First-principles data

HfO₂ [Pca2₁, #29], C_O defect, charge -1, spin 1/2, on the O site with 4 Hf at a mean 2.18 Å, about C1 symmetry, nucleus: Hf with 6 O at 2.04 to 2.28 Å and 1 C at 2.19 Å, 2.19 Å from the atom with the most spin by r2SCAN on HSE06 geometries (remark: the electron may be partly the host's own; the isotropic part lacks core polarization) => ¹⁷⁷Hf Fermi contact hyperfine interaction 55.7 MHz, ¹⁷⁷Hf anisotropic hyperfine parameter b (A∥ = a + 2b) 7.18 MHz